AgPdY2 [No. 123] by optPBE-vdW => electronic DOS in a window of about ±0.2 eV centered on the Fermi energy 0.804 states/eV per atom, VRH shear modulus G 29.07 GPa, VRH Young's modulus 77.48 GPa, elastic modulus C11 117.8 GPa, elastic modulus C12 57.09 GPa, elastic modulus C13 60.47 GPa